- cubic ordered Mg₀.₂₅Zn₀.₇₅Se (No. 215), Si(Se) center, ordered alloy: DFT-r2SCAN distance from the Si atom to its nearest neighbour, Se (charge +4) 2.34 Å, displacement of the Si atom from the lattice site (charge +4) 2.44 Å, distance from the Si atom to its nearest neighbour, Zn (charge +2) 2.27 Å, displacement of the Si atom from the lattice site (charge +2) 1.82 Å
- tetragonal ordered Mg₀.₅Zn₀.₅Se (No. 115), Si(Mg) center, ordered alloy: DFT-HSE06 distance from the Si atom to its nearest neighbour, Se (charge +2) 2.30 Å, displacement of the Si atom from the lattice site (charge +2) 0.01 Å, distance from the Si atom to its nearest neighbour, Se (charge 0) 2.40 Å, displacement of the Si atom from the lattice site (charge 0) 1.56 Å